Calculated properties

compound; case; functional; remark; result
reaction in water with HF and Ti(NH2)3(NHTi(NH2)3) as reactants and TiF(NH2)3 and Ti(NH2)4 as products; 1 mol dm⁻³ in pure water, undissociated forms, no explicit solvent; LC-ωPBE-D3(BJ)/SMD//B3LYP-D4; "checked against only a few measurements; the continuum hydrates HF too weakly"; Gibbs free energy of reaction at 25 °C -103.6 kJ mol⁻¹
gas-phase reaction MoF2(OH)3 → MoF2(OH)2 + OH; -; a collision-limit estimate on ωB97M(2)//PBE0-D3(BJ); not checked against measurements; "upper bound on log10(k∞/s⁻¹) at 200 °C -19.6; upper bound on log10(k∞/s⁻¹) at 300 °C -13.0; upper bound on log10(k∞/s⁻¹) at 400 °C -8.3"
bare (110) face of NiAl; O atom (bonded to 2 Al and Ni of the surface) of reacted CO2 (split into O (on Al and Ni) and CO (on Ni)), areal coverage of 1.08 per square nanometer; r2SCAN ΔSCF on r2SCAN+rVV10 geometries; "its lab check passed, but had no case like this; other products may be lower"; O 1s core-level binding energy relative to EF (calibrated against one experimental peak) 529.75 eV
H–Si(100)(2×1) with one Si–H bond per dimer atom; "surface Si atom (bonded to 3 Si, and to Si of the adsorbate; level with the adsorbate-free surface's top heavy atom) beside the adsorbed product of the step Si-H* + SiPh(OMe)3 → Si-SiPh(OMe)2* + MeOH, areal coverage of 0.85 per square nanometer"; r2SCAN+rVV10; the product may have lower forms; "smallest bond length d(Si–Si) 2.36 Å; maximum bond distance r_max(Si–Si) 2.41 Å; surface–adsorbate Si–Si bond distance 2.35 Å"